Computed values

[DFT-PBEsol] tetragonal strontium hafnate (space group I4/mcm), +4.5% biaxial strain in the (100) plane, other dimensions held: E_strained − E_unstrained = 62.06 meV/atom, average in-plane normal stress (+ tensile, − compressive) = 14.63 GPa
[MACE-MPA-0 (machine-learned potential)] MoScN3 (space group Ama2), +4.5% biaxial strain in the (100) plane, other dimensions held: E_strained − E_unstrained = 29.61 meV/atom, average in-plane normal stress (+ tensile, − compressive) = 6.479 GPa
[DFT-PBEsol] InAlN2 (space group P-4m2), +2% uniaxial strain along [100]: E_strained − E_unstrained = 3.283 meV/atom, longitudinal stress in uniaxial tension (+) or compression (−) = 4.140 GPa
[PET-OMAD-S (machine-learned potential)] IrIn6 (space group P4/mmm), -3% biaxial strain in the (001) plane: E_strained − E_unstrained = 14.12 meV/atom, average in-plane normal stress (+ tensile, − compressive) = -3.169 GPa
[optB88-vdW] Pb5S3Se2 (space group R-3m), -4.5% uniaxial strain along [0001], other dimensions held: E_strained − E_unstrained = 14.04 meV/atom, longitudinal stress in uniaxial tension (+) or compression (−) = -3.478 GPa
[rSCAN] zinc blende aluminum arsenide (space group F-43m), +0.75% biaxial strain in the (110) plane: E_strained − E_unstrained = 1.254 meV/atom, average in-plane normal stress (+ tensile, − compressive) = 1.206 GPa
[OFR2] PbCdF6 (space group R-3), +3% biaxial strain in the (0001) plane: E_strained − E_unstrained = 1.120 meV/atom, average in-plane normal stress (+ tensile, − compressive) = 0.520 GPa
[MACE-MPA-0 (machine-learned potential)] InKO2 (space group P63/mmc), +1% biaxial strain in the (11-20) plane: E_strained − E_unstrained = 1.453 meV/atom, average in-plane normal stress (+ tensile, − compressive) = 1.521 GPa